Computed values

Within r2SCAN+rVV10, the etch step (*C)2(*CF)CF + F(g) → (*C)2CF2 + *CF• (F• breaking the C-C dimer bond) on dimerized diamond(100)-(2×1) surface with a full monolayer of F, one per dimer atom (simulation cell with a 1.01 nm² cross-section parallel to the surface) is found to have a C-F distance at the transition state (a bond that the reaction forms) of 1.91 Å, a C-C distance at the transition state (a bond that the reaction breaks) of 2.11 Å and a lower bound on the transition state's imaginary frequency of 269 cm-1.